Calculated properties

We ran r2SCAN+rVV10 on InGaP₂(100) [zincblende (110)]/SiGe(110) and found that its interfacial separation energy per unit area is 2.54 J m-2, its smallest atom-to-atom distance between the two slabs is 2.26 angstrom and its interface dipole potential step is -0.05 eV.
When Cr(100)/Sr₄P₂O(001) is calculated with r2SCAN+rVV10, the shortest nearest-neighbour distance across the interface is 2.52 angstrom and the interface dipole barrier is 1.99 eV.
We ran r2SCAN+rVV10 with HSE06 band edges on t-ZrO₂(001)/Cu₂ZnGeS₄(001) and found that its valence band offset (ZrO₂ relative to Cu₂ZnGeS₄) is -3.36 eV and its conduction band offset (ZrO₂ relative to Cu₂ZnGeS₄) is 0.68 eV.
We ran r2SCAN+rVV10 on ScAl₃C₃(101̄0)/rhombohedral MoS₂(0001) and found that its work of separation (WoS) is 0.50 J m-2, its shortest nearest-neighbour distance across the interface is 2.47 angstrom and its interface dipole barrier is -0.67 eV.